Computed values

ordered Ga0.2Al0.8Sb [I-4] (temperature: 300, mass of: Ga, mass: 27.0) was studied in Boltzmann equation in r²SCAN+rVV10, with Ga's mass set to 27, where its relative coherence contribution to the lattice thermal conductivity at room temperature (BTE, r2SCAN, one element's mass changed) equals 0.37 %, its r2SCAN BTE 4ph share of heat-carrying phonon scattering at room temperature with mass substitution on one element equals 19.8 %, its κ-weighted median phonon MFP at room temperature with mass substitution on one element (Boltzmann transport, r2SCAN meta-GGA) equals 335.5 nm, its lattice thermal conductivity along the a axis at room temperature from the Boltzmann transport equation in r2SCAN with the atomic mass of one element changed equals 48.57 W m⁻¹ K⁻¹, its b-axis lattice thermal conductivity at room temperature (BTE, r2SCAN) with the atomic mass of one element changed equals 48.57 W m⁻¹ K⁻¹ and its lattice thermal conductivity along the c axis at room temperature (BTE, r2SCAN, one element's mass modified) equals 46.40 W m⁻¹ K⁻¹.
Within Boltzmann equation in r²SCAN, with Na's mass set to 137, Na6Hf2O7 [C2/c] (temperature: 300, mass of: Na, mass: 137.0) is found to have a relative coherence contribution to the lattice thermal conductivity at room temperature (BTE, r2SCAN, one element's mass changed) of 16.27 %, a r2SCAN BTE 4ph share of heat-carrying phonon scattering at room temperature with mass substitution on one element of 7.6 %, a κ-weighted median phonon MFP at room temperature with mass substitution on one element (Boltzmann transport, r2SCAN meta-GGA) of 25.4 nm, a lattice thermal conductivity along the a axis at room temperature from the Boltzmann transport equation in r2SCAN with the atomic mass of one element changed of 2.62 W m⁻¹ K⁻¹, a b-axis lattice thermal conductivity at room temperature (BTE, r2SCAN) with the atomic mass of one element changed of 2.50 W m⁻¹ K⁻¹ and a lattice thermal conductivity along the c axis at room temperature (BTE, r2SCAN, one element's mass modified) of 2.16 W m⁻¹ K⁻¹.
AgCuInGaTe4 [I-4] (temperature: 300, grain: 50, mass of: Cu, mass: 107.9) was studied in Boltzmann equation in r²SCAN, with Cu's mass set to 107.9, where its relative coherence contribution to the lattice thermal conductivity at room temperature (BTE, r2SCAN, one element's mass changed) equals 2.14 %, its r2SCAN BTE 4ph share of heat-carrying phonon scattering at room temperature with mass substitution on one element equals 18.5 %, its κ-weighted median phonon MFP at room temperature with mass substitution on one element (Boltzmann transport, r2SCAN meta-GGA) equals 195.2 nm, its lattice thermal conductivity along the a axis at room temperature from the Boltzmann transport equation in r2SCAN with the atomic mass of one element changed equals 3.49 W m⁻¹ K⁻¹, its b-axis lattice thermal conductivity at room temperature (BTE, r2SCAN) with the atomic mass of one element changed equals 3.49 W m⁻¹ K⁻¹ and its lattice thermal conductivity along the c axis at room temperature (BTE, r2SCAN, one element's mass modified) equals 3.21 W m⁻¹ K⁻¹.
SrZn2BeO4 [I-42m] (temperature: 300, grain: 20, mass of: Sr, mass: 24.3) was studied in Boltzmann equation in r²SCAN, with Sr's mass set to 24.3, where its relative coherence contribution to the lattice thermal conductivity at room temperature (BTE, r2SCAN, one element's mass changed) equals 5.33 %, its r2SCAN BTE 4ph share of heat-carrying phonon scattering at room temperature with mass substitution on one element equals 5.4 %, its κ-weighted median phonon MFP at room temperature with mass substitution on one element (Boltzmann transport, r2SCAN meta-GGA) equals 35.7 nm, its lattice thermal conductivity along the a axis at room temperature from the Boltzmann transport equation in r2SCAN with the atomic mass of one element changed equals 8.93 W m⁻¹ K⁻¹, its b-axis lattice thermal conductivity at room temperature (BTE, r2SCAN) with the atomic mass of one element changed equals 8.93 W m⁻¹ K⁻¹ and its lattice thermal conductivity along the c axis at room temperature (BTE, r2SCAN, one element's mass modified) equals 5.88 W m⁻¹ K⁻¹.
Within Boltzmann equation in r²SCAN+rVV10, with Cd's mass set to 24.3, MgCdZn2Te4 [I-42m] (temperature: 300, mass of: Cd, mass: 24.3) is found to have a relative coherence contribution to the lattice thermal conductivity at room temperature (BTE, r2SCAN, one element's mass changed) of 1.19 %, a r2SCAN BTE 4ph share of heat-carrying phonon scattering at room temperature with mass substitution on one element of 22.9 %, a κ-weighted median phonon MFP at room temperature with mass substitution on one element (Boltzmann transport, r2SCAN meta-GGA) of 226.7 nm, a lattice thermal conductivity along the a axis at room temperature from the Boltzmann transport equation in r2SCAN with the atomic mass of one element changed of 10.01 W m⁻¹ K⁻¹, a b-axis lattice thermal conductivity at room temperature (BTE, r2SCAN) with the atomic mass of one element changed of 10.01 W m⁻¹ K⁻¹ and a lattice thermal conductivity along the c axis at room temperature (BTE, r2SCAN, one element's mass modified) of 8.77 W m⁻¹ K⁻¹.
Lu2WO6 [P4_2/mnm] (temperature: 300, mass of: W, mass: 127.6) was studied in Boltzmann equation in r²SCAN, with W's mass set to 127.6, where its relative coherence contribution to the lattice thermal conductivity at room temperature (BTE, r2SCAN, one element's mass changed) equals 4.12 %, its r2SCAN BTE 4ph share of heat-carrying phonon scattering at room temperature with mass substitution on one element equals 8.6 %, its κ-weighted median phonon MFP at room temperature with mass substitution on one element (Boltzmann transport, r2SCAN meta-GGA) equals 47.6 nm, its lattice thermal conductivity along the a axis at room temperature from the Boltzmann transport equation in r2SCAN with the atomic mass of one element changed equals 10.20 W m⁻¹ K⁻¹, its b-axis lattice thermal conductivity at room temperature (BTE, r2SCAN) with the atomic mass of one element changed equals 10.20 W m⁻¹ K⁻¹ and its lattice thermal conductivity along the c axis at room temperature (BTE, r2SCAN, one element's mass modified) equals 11.08 W m⁻¹ K⁻¹.
Within Boltzmann equation in r²SCAN, with Cd's mass set to 40, Cd3Ti2O7 [Cmc2_1] (temperature: 300, mass of: Cd, mass: 40.0) is found to have a relative coherence contribution to the lattice thermal conductivity at room temperature (BTE, r2SCAN, one element's mass changed) of 31.43 %, a r2SCAN BTE 4ph share of heat-carrying phonon scattering at room temperature with mass substitution on one element of 11.7 %, a κ-weighted median phonon MFP at room temperature with mass substitution on one element (Boltzmann transport, r2SCAN meta-GGA) of 22.9 nm, a lattice thermal conductivity along the a axis at room temperature from the Boltzmann transport equation in r2SCAN with the atomic mass of one element changed of 3.20 W m⁻¹ K⁻¹, a b-axis lattice thermal conductivity at room temperature (BTE, r2SCAN) with the atomic mass of one element changed of 3.08 W m⁻¹ K⁻¹ and a lattice thermal conductivity along the c axis at room temperature (BTE, r2SCAN, one element's mass modified) of 2.94 W m⁻¹ K⁻¹.
Within Boltzmann equation in r²SCAN, with Te's mass set to 32.1, Cu2B2Te3Se [C2] (temperature: 300, mass of: Te, mass: 32.1) is found to have a relative coherence contribution to the lattice thermal conductivity at room temperature (BTE, r2SCAN, one element's mass changed) of 1.39 %, a r2SCAN BTE 4ph share of heat-carrying phonon scattering at room temperature with mass substitution on one element of 6.2 %, a κ-weighted median phonon MFP at room temperature with mass substitution on one element (Boltzmann transport, r2SCAN meta-GGA) of 183.2 nm, a lattice thermal conductivity along the a axis at room temperature from the Boltzmann transport equation in r2SCAN with the atomic mass of one element changed of 7.73 W m⁻¹ K⁻¹, a b-axis lattice thermal conductivity at room temperature (BTE, r2SCAN) with the atomic mass of one element changed of 7.03 W m⁻¹ K⁻¹ and a lattice thermal conductivity along the c axis at room temperature (BTE, r2SCAN, one element's mass modified) of 8.34 W m⁻¹ K⁻¹.